Simulation summary

Pb7CuTi15NbO40 in Cm, (110) surface by r2SCAN -> specific surface energy 0.65 J/m2